First-principles data

| compound | method | remark | result |
|---|---|---|---|
| a single Al adatom on W(100) | transition-state theory on r2SCAN+rVV10 | this method missed its lab check on barriers; the slab's magnetism may be an artefact; the prefactor is assumed, and may be tenfold off | adatom-surface atom exchange rate per path at 25 °C 8.1e-23 s⁻¹; adatom-surface atom exchange rate per path at 100 °C 8.9e-16 s⁻¹; adatom-surface atom exchange rate per path at 250 °C 9.4e-08 s⁻¹; adatom-surface atom exchange rate per path at 400 °C 0.0026 s⁻¹ |
| Ni monomer on Ta(100) | transition-state theory on RPBE with r2SCAN+rVV10's prefactor | the same calculation in r2SCAN+rVV10 missed its lab check on barriers; the prefactor is assumed, and may be tenfold off | adatom-surface atom exchange rate per path at 25 °C 2.1e-18 s⁻¹; adatom-surface atom exchange rate per path at 100 °C 2.4e-12 s⁻¹; adatom-surface atom exchange rate per path at 250 °C 2e-05 s⁻¹; adatom-surface atom exchange rate per path at 400 °C 0.14 s⁻¹ |
| single titanium adatom on copper (110) subjected to 1.5% in-plane biaxial compression | transition-state theory on PBEsol with r2SCAN+rVV10's prefactor | not checked against measurements; the prefactor is assumed, and may be tenfold off | adatom-surface atom exchange rate per path at 25 °C 1.5e+10 s⁻¹; adatom-surface atom exchange rate per path at 100 °C 4.2e+10 s⁻¹ |
| a single Sb adatom on Ni(100) | transition-state theory on RPBE | the same calculation in r2SCAN+rVV10 missed its lab check on barriers; the prefactor is assumed, and may be tenfold off | adatom-surface atom exchange rate per path at 25 °C 2.9e-08 s⁻¹; adatom-surface atom exchange rate per path at 100 °C 0.00029 s⁻¹; adatom-surface atom exchange rate per path at 250 °C 11 s⁻¹; adatom-surface atom exchange rate per path at 400 °C 3600 s⁻¹ |
| lone Pt atom adsorbed on Au(111) with both in-plane lattice constants expanded by 3% | transition-state theory on PBEsol with r2SCAN+rVV10's prefactor | not checked against measurements; the prefactor is assumed, and may be tenfold off | adatom-surface atom exchange rate per path at 25 °C 250 s⁻¹; adatom-surface atom exchange rate per path at 100 °C 26000 s⁻¹; adatom-surface atom exchange rate per path at 250 °C 5e+06 s⁻¹; adatom-surface atom exchange rate per path at 400 °C 9.2e+07 s⁻¹ |
| W monomer on Ir(110) | transition-state theory on RPBE with PBEsol's prefactor | the same calculation in r2SCAN+rVV10 missed its lab check on barriers; the prefactor is assumed, and may be tenfold off | adatom-surface atom exchange rate per path at 25 °C 0.096 s⁻¹; adatom-surface atom exchange rate per path at 100 °C 43 s⁻¹; adatom-surface atom exchange rate per path at 250 °C 45000 s⁻¹; adatom-surface atom exchange rate per path at 400 °C 2.1e+06 s⁻¹ |
| Os monomer on Pt(100) | transition-state theory on PBEsol with r2SCAN+rVV10's prefactor | the same calculation in r2SCAN+rVV10 missed its lab check on barriers; the adatom is metastable, as it's lower once it enters or rearranges the surface; the prefactor is assumed, and may be tenfold off; only a scale, as the barrier is under 3 kT | adatom-surface atom exchange rate per path at 25 °C 1.9e+11 s⁻¹; adatom-surface atom exchange rate per path at 100 °C 3.3e+11 s⁻¹; adatom-surface atom exchange rate per path at 250 °C 6e+11 s⁻¹; adatom-surface atom exchange rate per path at 400 °C 8.3e+11 s⁻¹ |